{"compound": "Rh2NiAl4(0001)", "space_group": "R-3m", "system": "13.3 Å film", "method": "HSEsol", "remark": "doubtful: it includes the strain energy of another functional's geometry", "surface formation energy [J/m^2]": 1.70}
{"compound": "BeCdGe2As4", "space_group": "I-4", "method": "PET-MAD-S 1.6 (machine-learned potential)", "isotropic aggregate VS [km/s]": 2.662, "Debye temperature (elastic) [K]": 312.1}
{"compound": "HfFeGe", "space_group": "P4/nmm", "method": "DFT-LDA", "electronic DOS in a window of about ±0.2 eV centered on the Fermi energy [states/eV per atom]": 0.583}
{"compound": "eulytite (bismuth orthosilicate)", "system": "iridium dopant on a silicon site, 1 in 6", "method": "DFT (PBEsol)", "M_tot per cell [Bohr magnetons]": 3, "maximum local spin moment [Bohr magnetons]": 1.639}
{"compound": "HgO", "space_group": "P3221", "system": "Pd substituting for Hg, 1 in 12", "method": "MACE-MPA-0 (machine-learned potential)", "remark": "doubtful: it includes the strain energy of another functional's geometry", "substitution energy [eV]": 1.08}
{"compound": "YPtPdIn", "system": "(110) thin film, about 12 Å thick, with Ga for the outermost In", "method": "DFT (PBEsol)", "mean nearest-neighbour distance [angstrom]": 2.745, "thickness between the outermost atoms [angstrom]": 9.710, "substituent–host NN distance in the slab [angstrom]": 2.631}
{"compound": "In14SnAs11Sb2", "space_group": "P1", "method": "r2SCAN meta-GGA", "a [angstrom]": 8.700, "lattice parameter b [angstrom]": 9.865, "c lattice constant [angstrom]": 11.61}
{"compound": "Sr2TaO4(100)", "space_group": "I4/mmm", "system": "10.0 Å film", "method": "r²SCAN+D3(BJ)-ATM", "theoretical VBM–CBM gap [eV]": 0.00}
{"compound": "Ti5VIr6(001)", "space_group": "Immm", "system": "18.2 Å film", "method": "r2SCAN meta-GGA", "electronic DOS in a window of about ±0.2 eV centered on the Fermi energy [states/eV per atom]": 0.793}
{"compound": "2H-molybdenum disulphide", "space_group": "P63/mmc", "system": "lanthanum dopant on a molybdenum site, 1 in 8", "method": "HLE16", "maximum local spin moment [Bohr magnetons]": 1.012}
{"compound": "Ir5AuZn6", "space_group": "Immm", "system": "neutral gold-on-iridium antisite defect (site 1 of 3), 24-atom cell", "method": "DFT (PBEsol)", "electronic DOS in a window of about ±0.4 eV centered on the Fermi energy [states/eV per atom]": 0.399}
{"compound": "AlSb (aluminum antimonide)", "space_group": "Cm", "system": "(010)-oriented surface, 8.0 Å film", "method": "DFT (PBEsol)", "workfunction [eV]": 4.41, "expt.": "AlSb (zincblende, F-43m): work function 4.86 eV"}